Computed values

Ba2CaSnSeS3 (Pm) was studied in r²SCAN, where its crystallographic density Dx equals 4.317 g/cm3, its mean NN distance equals 2.984 Å, its unit cell dimension a equals 7.514 Å, its b equals 4.349 Å, its lattice parameter c equals 7.598 Å and its cell angle beta (conventional cell) equals 109.5 °.
Within r²SCAN, rocksalt titanium(III) nitride (Fm-3m) ((111) biaxial strain, ε = -2%) is found to have a mean density of states in a window of roughly ±0.2 eV centred on EF of 0.393 states/eV per atom, an average Fermi velocity of 7.419 10⁵ m/s, a strain-induced change in total energy of 14.41 meV per atom and an average in-plane stress (tensile positive) of -12.78 GPa.